Compound, Symmetry, Functional, Result
Sr2In2Sn, C2/m, DFT-r2SCAN, mean Bader basin volume (Sr) 22.8 Å³; mean Bader basin volume (In) 40.5 Å³; mean Bader basin volume (Sn) 41.4 Å³
Rb2CaBe2S4, C2/m, DFT-r2SCAN, mean Bader basin volume (Rb) 27.3 Å³; mean Bader basin volume (Ca) 12.9 Å³; mean Bader basin volume (Be) 2.2 Å³; mean Bader basin volume (S) 33.3 Å³
Mn3Pd4Ag, Pmmm, DFT-r2SCAN, mean Bader basin volume (Mn) 11.5 Å³; mean Bader basin volume (Pd) 17.6 Å³; mean Bader basin volume (Ag) 15.8 Å³
PdMoHf6, I4/mmm, DFT-r2SCAN, mean Bader basin volume (Hf) 19.4 Å³; mean Bader basin volume (Mo) 22.4 Å³; mean Bader basin volume (Pd) 22.2 Å³
PdRu2Lu3, P4/mmm, DFT-r2SCAN, mean Bader basin volume (Lu) 14.0 Å³; mean Bader basin volume (Ru) 23.4 Å³; mean Bader basin volume (Pd) 23.4 Å³
Ag2TlKI4, I222, r2SCAN+rVV10, mean Bader basin volume (K) 22.6 Å³; mean Bader basin volume (Tl) 32.9 Å³; mean Bader basin volume (Ag) 25.1 Å³; mean Bader basin volume (I) 46.2 Å³
AmSrLiTeO6, Pc, DFT-r2SCAN, mean Bader basin volume (Li) 3.1 Å³; mean Bader basin volume (Sr) 15.6 Å³; mean Bader basin volume (Am) 17.6 Å³; mean Bader basin volume (Te) 8.2 Å³; mean Bader basin volume (O) 13.3 Å³
CuRh4Nb5, P4/mmm, DFT-r2SCAN, mean Bader basin volume (Nb) 13.9 Å³; mean Bader basin volume (Rh) 17.5 Å³; mean Bader basin volume (Cu) 15.1 Å³
HfMnRh4Zn2, P4/mmm, DFT-r2SCAN, mean Bader basin volume (Hf) 11.9 Å³; mean Bader basin volume (Mn) 10.4 Å³; mean Bader basin volume (Rh) 17.5 Å³; mean Bader basin volume (Zn) 11.3 Å³
C12H11FeNO5S, P-1, r2SCAN+rVV10, mean Bader basin volume (N) 11.5 Å³; mean Bader basin volume (H) 5.9 Å³; mean Bader basin volume (Fe) 8.3 Å³; mean Bader basin volume (C) 9.3 Å³; mean Bader basin volume (O) 16.8 Å³; mean Bader basin volume (S) 27.7 Å³
C16H32Cl2Ga2N2O2, P-1, r2SCAN+rVV10, mean Bader basin volume (N) 13.1 Å³; mean Bader basin volume (H) 6.5 Å³; mean Bader basin volume (Ga) 12.3 Å³; mean Bader basin volume (C) 10.2 Å³; mean Bader basin volume (O) 15.2 Å³; mean Bader basin volume (Cl) 34.8 Å³
Ta4CoNi, I422, DFT-r2SCAN, mean Bader basin volume (Ta) 16.0 Å³; mean Bader basin volume (Co) 14.2 Å³; mean Bader basin volume (Ni) 14.1 Å³
ordered Rb1.5Li0.5MnBr4, P-3m1, r2SCAN+U+rVV10, mean Bader basin volume (Rb) 30.6 Å³; mean Bader basin volume (Li) 3.9 Å³; mean Bader basin volume (Mn) 14.7 Å³; mean Bader basin volume (Br) 42.7 Å³
ScHf2P3, Pnma, DFT-r2SCAN, mean Bader basin volume (Sc) 10.3 Å³; mean Bader basin volume (Hf) 13.3 Å³; mean Bader basin volume (P) 23.8 Å³
TiGeTe6, C2/m, r2SCAN+rVV10, mean Bader basin volume (Ti) 10.8 Å³; mean Bader basin volume (Ge) 19.1 Å³; mean Bader basin volume (Te) 34.7 Å³
Ag3IrY4, R-3m, DFT-r2SCAN, mean Bader basin volume (Y) 16.2 Å³; mean Bader basin volume (Ir) 33.3 Å³; mean Bader basin volume (Ag) 27.9 Å³
CdLi2GeCl6, R3, DFT-r2SCAN, mean Bader basin volume (Li) 3.8 Å³; mean Bader basin volume (Cd) 16.2 Å³; mean Bader basin volume (Ge) 16.6 Å³; mean Bader basin volume (Cl) 30.0 Å³
ternary skutterudite Rh2Ge3Se3, R-3, DFT-r2SCAN, mean Bader basin volume (Rh) 17.9 Å³; mean Bader basin volume (Ge) 17.1 Å³; mean Bader basin volume (Se) 23.4 Å³
double perovskite MnNiBi2O6, P21/c, r2SCAN+U, mean Bader basin volume (Bi) 16.2 Å³; mean Bader basin volume (Ni) 8.5 Å³; mean Bader basin volume (Mn) 6.7 Å³; mean Bader basin volume (O) 11.4 Å³
Cr9In7S24, Cm, DFT-r2SCAN, mean Bader basin volume (In) 17.4 Å³; mean Bader basin volume (Cr) 9.8 Å³; mean Bader basin volume (S) 25.8 Å³
MnSbPoO6, Cc, r2SCAN+U, mean Bader basin volume (Mn) 7.8 Å³; mean Bader basin volume (Sb) 9.0 Å³; mean Bader basin volume (Po) 16.0 Å³; mean Bader basin volume (O) 13.4 Å³
NiLa6Ge2S14, P3, DFT-r2SCAN, mean Bader basin volume (La) 20.7 Å³; mean Bader basin volume (Ni) 11.5 Å³; mean Bader basin volume (Ge) 12.1 Å³; mean Bader basin volume (S) 27.2 Å³
GaFr3F6, Fm-3m, DFT-r2SCAN, mean Bader basin volume (Fr) 38.9 Å³; mean Bader basin volume (Ga) 6.5 Å³; mean Bader basin volume (F) 15.9 Å³
AgLaSi, P63mc, DFT-r2SCAN, mean Bader basin volume (La) 22.7 Å³; mean Bader basin volume (Ag) 22.9 Å³; mean Bader basin volume (Si) 25.4 Å³